Simulation summary

Compound & Space group & Theory & ε$_{2}$^inter(3 eV) & ε$_{2}$^inter(5 eV) \\
\hline
Pd$_{3}$Au$_{4}$Zn & #12 & r²SCAN & 8.9 & 5.3 \\
RhPd$_{3}$As$_{2}$ & #72 & r²SCAN & 14 & 6.3 \\